First-principles data

cyclo[C(CCH2)CCHCHCH] adsorbed on Ru/Si-terminated CsCl-type RuSi(110) was studied in RPBE//rev-vdW-DF2 (remark: the same calculation in rev-vdW-DF2 missed its lab check), where its formation energy (against CH4(g) and H2(g)) equals 10.16 eV.
atomic hydrogen adsorbed on ruthenium (0001) with chlorine preadsorbed at 7.9 atoms/nm² (1.02 nm² surface supercell) was studied in r2SCAN+rVV10//rev-vdW-DF2 (remark: the same calculation in rev-vdW-DF2 missed its lab check on clean surfaces), where its formation energy (against H2(g)) equals -0.11 eV and its change in adsorption energy from the clean surface (positive if weaker) equals 0.62 eV.
F on O's site in amorphous In-Ga-Zn oxide (In:Ga:Zn = 1:1:2) (at an O site originally bonded to Ga at 1.83 Å, Zn at 1.95 Å, Zn at 1.97 Å, Zn at 2.05 Å, Fermi level at the conduction band minimum, against ½F2 and ½O2) was studied in HISS (remark: a learned potential made the glass; not checked against measurements; one site in one model), where its formation energy (charge +1) equals 0.10 eV and its formation energy (charge -1) equals 1.00 eV.
Within optB88-vdW//rev-vdW-DF2, CHNH2(ads) on Pt(111) (remark: the same calculation in rev-vdW-DF2 missed its lab check) is found to have a formation energy (against CH4(g), NH3(g) and H2(g)) of 0.56 eV.
Within r2SCAN+rVV10//rev-vdW-DF2, CH3NH/C54-TiSi2(131) (Si/Ti-terminated, axis convention a < b < c) (remark: the same calculation in rev-vdW-DF2 missed its lab check) is found to have a formation energy (against CH4(g), NH3(g) and H2(g)) of -0.18 eV.
the CNH adsorbate on the Ni/Si-terminated NiSi(111) facet was studied in rev-vdW-DF2 (remark: this method missed its lab check), where its formation energy (against CH4(g), NH3(g) and H2(g)) equals 1.71 eV.
substitutional N on the O site in amorphous In-Ga-O (In:Ga = 1:1) (at an O site originally bonded to Ga at 1.82 Å, In at 2.03 Å, Ga at 2.11 Å, Fermi level at the conduction band minimum, against ½N2 and ½O2) was studied in DD-PBE0 (remark: a learned potential made the glass; not checked against measurements, and a related check on crystals missed; one site in one model), where its formation energy (charge +1) equals 5.55 eV.
MoO(OH) adsorbed on Si-terminated tetragonal MoSi2(112) was studied in RPBE//rev-vdW-DF2 (remark: the same calculation in rev-vdW-DF2 missed its lab check; some starts fell apart, so it may be short-lived), where its formation energy (against Mo(s), H2O(g) and H2(g)) equals -1.27 eV.
A V_Mo (q = 0) center in MoN (molybdenum nitride) (space group Pnma) (rich limits from the elemental reference phases or the onset of spontaneous vacancy formation, neglecting secondary compound phases) was studied in PBEsol on r2SCAN geometries (remark: not checked against measurements; the perfect host can distort, which makes this less sure), where its formation energy (Mo-rich) equals 1.07 eV and its formation energy (N-rich) equals 0.00 eV.
F_i in a-InGaZnO4 (fluoride site at q = -1, bond lengths F–Zn 1.95 and 2.43 Å, F–Ga 2.06 Å, E_F at the CBM, referenced to ½F2) was studied in DFT-HSE06 (remark: a learned potential made the glass; not checked against measurements; one site in one model; includes a lasting rearrangement of the glass), where its formation energy (charge -1) equals -3.07 eV.
Within HISS, a defect of charge +2 consisting of holes self-trapped as a peroxide in an amorphous oxide of indium, gallium and zinc in the atomic ratio 2:1:1 (on atoms within a few Å of an O site at the top of the valence band, originally bonded to Zn at 1.92 Å, Zn at 1.98 Å, Zn at 2.09 Å, In at 2.13 Å, Fermi level at the conduction band minimum, against the perfect film) (remark: a learned potential made the glass; not checked against measurements, and a related check on crystals missed; one site in one model) is found to have a formation energy (charge +2) of 3.92 eV.
Ni(CH3C(CH2)CH3)Cl adsorbed on Al/Ni-terminated NiAl(110) was studied in RPBE//rev-vdW-DF2 (remark: the same calculation in rev-vdW-DF2 missed its lab check), where its formation energy (against Ni(s), CH4(g), HCl(g) and H2(g)) equals 2.97 eV.
Within DFT-HSE06, Cl_O in amorphous In-Ga-Zn-O (In:Ga:Zn = 1:2:1) (original O coordination: 1 Zn at 1.99 Å, 2 In at 2.16 and 2.23 Å, 1 Ga at 2.18 Å, electron chemical potential at the CBM, referred to half a molecule each of Cl2 and O2) (remark: a learned potential made the glass; not checked against measurements; one site in one model; includes a lasting rearrangement of the glass) is found to have a formation energy (charge -1) of 2.14 eV.
a-In-Zn-O (In:Zn = 1:3) containing an O_i defect (at a site where it rests at charge 0 as a peroxide ion, with O bonded to Zn at 1.98 Å, Zn at 2.04 Å, Zn at 2.42 Å, and O bonded to Zn at 1.98 Å, Zn at 2.04 Å, Fermi level at the conduction band minimum, against ½O2) was studied in HSE06 (relaxed in HSE06) (remark: a learned potential made the glass; not checked against measurements, and a related check on crystals missed; one site in one model), where its formation energy (charge 0) equals 0.65 eV, its formation energy (charge -1) equals 0.83 eV and its formation energy (charge -2) equals -0.12 eV.
CH3N(C)CH(O)CHN(C)CH3(ads) on Co(0001) was studied in rev-vdW-DF2 (remark: this method missed its lab check), where its formation energy (against CH4(g), NH3(g), H2O(g) and H2(g)) equals 7.28 eV.
Within rev-vdW-DF2, the CH3CCHCCH3 adsorbate on the Al/Sc-terminated Al3Sc(111) facet (remark: this method missed its lab check) is found to have a formation energy (against CH4(g) and H2(g)) of 3.90 eV.
Within RPBE//rev-vdW-DF2, the SiHCH3 adsorbate on the Co/Si-terminated CoSi2(110) facet (remark: the same calculation in rev-vdW-DF2 missed its lab check) is found to have a formation energy (against CH4(g), SiH4(g) and H2(g)) of -0.09 eV.
the AlClI adsorbate on the Al/Co-terminated CoAl(110) facet was studied in rev-vdW-DF2 (remark: this method missed its lab check; a bond is so stretched that an adsorbate may be little more than its pieces; some starts fell apart, so it may be short-lived), where its formation energy (against Al(s), HCl(g), HI(g) and H2(g)) equals -4.62 eV.
N_O in amorphous In-Ga-Zn-O (In:Ga:Zn = 3:1:1) (at an O site with original bond lengths of 1.91 and 1.94 Å (Zn–O) and 2.10 Å (In–O), E_F at the CBM, relative to ½N2 and ½O2) was studied in HISS (remark: a learned potential made the glass; not checked against measurements, and a related check on crystals missed; one site in one model; may include the glass's own relaxation; includes a lasting rearrangement of the glass), where its formation energy (charge +1) equals 6.26 eV.
Within HISS, V_O defect in the interface region of a-HfO2 on a-InGaZnO4 (layer: amorphous HfO2, distance from interface 1: 3.1 Å, bonded atoms: 3 Hf, Fermi level: VBM of a-InGaZnO4, reference: O2 molecules) (remark: one site in one model; a nearby site is lower; a lower state of another sort isn't counted; a lower structure may be missing; not checked against measurements) is found to have a formation energy (charge +2) of -2.19 eV.
Within DD-PBE0, substitutional F on the O site in amorphous In-Zn-O (In:Zn = 1:2) (O site, originally CN = 4 with r(O–Zn) = 1.95, 1.98 Å and r(O–In) = 2.17, 2.28 Å, E_C − E_F = 0, w.r.t. ½F2 and ½O2) (remark: a learned potential made the glass; not checked against measurements; one site in one model) is found to have a formation energy (charge +1) of -1.38 eV and a formation energy (charge -1) of 0.52 eV.
Within r2SCAN+rVV10//rev-vdW-DF2, BF2(ads) on Ir(111) (remark: the same calculation in rev-vdW-DF2 missed its lab check) is found to have a formation energy (against HF(g), BH3(g) and H2(g)) of -4.04 eV.
cyclo[C(CH3)(SiI2)CHCHCHCH] adsorbed on Si-terminated PtSi(011) (axes b < a < c) was studied in optB88-vdW//rev-vdW-DF2 (remark: the same calculation in rev-vdW-DF2 missed its lab check), where its formation energy (against CH4(g), SiH4(g), HI(g) and H2(g)) equals 2.31 eV.
Within RPBE//rev-vdW-DF2, SiH3SiH2 adsorbate on NiSi2(111), Si-terminated (remark: the same calculation in rev-vdW-DF2 missed its lab check) is found to have a formation energy (against SiH4(g) and H2(g)) of -0.15 eV.
V_O defect in the interface region of a-SiO2 on a-InGaZnO4 (5.4 Å from interface 1 in a-InGaZnO4, coordinated by 2 Ga, 1 In and 1 Zn, E_F at the a-InGaZnO4 VBM, chemical potential referenced to O2 molecules) was studied in DFT-r2SCAN (remark: one site in one model; not converged with the cell's size; a lower structure may be missing; not checked against measurements), where its formation energy (charge +2) equals -0.09 eV.
an interstitial N2 molecule in amorphous In-Zn oxide (In:Zn = 5:1) (mean over sites beside voids, Fermi level at the conduction band minimum, against N2 gas) was studied in HSE06 (relaxed in HSE06) (remark: a learned potential made the glass; not checked against measurements; without dispersion), where its formation energy (charge 0) equals 1.33 eV.
Cl_i in a-Ga2O3 (where the charge -1 state is a chloride ion with Cl bound to one Ga at 2.30 Å and another at 2.56 Å, Fermi energy at the conduction band edge, relative to half a Cl2 molecule) was studied in HISS (remark: a learned potential made the glass; not checked against measurements; one site in one model), where its formation energy (charge -1) equals -1.51 eV.
F at an interstitial site in amorphous In-Ga-Zn oxide (In:Ga:Zn = 2:3:1 at. ratio) (fluoride site at q = -1, bond lengths F–Ga 2.06 and 2.27 Å, F–In 2.16 Å, E_F at the CBM, referenced to ½F2) was studied in DD-PBE0 (remark: a learned potential made the glass; not checked against measurements; one site in one model), where its formation energy (charge -1) equals -3.83 eV.
Within r2SCAN+rVV10//rev-vdW-DF2, CH3C(CH)OH(ads) on Cu(111) (remark: the same calculation in rev-vdW-DF2 missed its lab check) is found to have a formation energy (against CH4(g), H2O(g) and H2(g)) of 3.57 eV.
CNH adsorbate on Mo5Si3(110), Si-terminated was studied in RPBE//rev-vdW-DF2 (remark: the same calculation in rev-vdW-DF2 missed its lab check), where its formation energy (against CH4(g), NH3(g) and H2(g)) equals 2.43 eV.
a-Ga-Zn-O (Ga:Zn = 1:5) containing an F_i defect (site where it relaxes to a fluoride ion in the -1 charge state, d(F–Zn) = 2.01, 2.09, 2.14 Å, E_F = E_C, μ_F = ½E(F2)) was studied in DFT-HSE06 (remark: a learned potential made the glass; not checked against measurements; one site in one model), where its formation energy (charge -1) equals -3.36 eV.
CH2C(O)CHCCHCH(ads) on Rh(111) was studied in optB88-vdW//rev-vdW-DF2 (remark: the same calculation in rev-vdW-DF2 missed its lab check), where its formation energy (against CH4(g), H2O(g) and H2(g)) equals 5.58 eV.